Task: estimate the r2SCAN+rVV10 result for Co₂Zn (P3̄m1, trigonal).
Answer: volume 11 Å³ per atom

Task: estimate the SCAN result for SiSCl2 (Pna21).
Answer: volume 27 Å³ per atom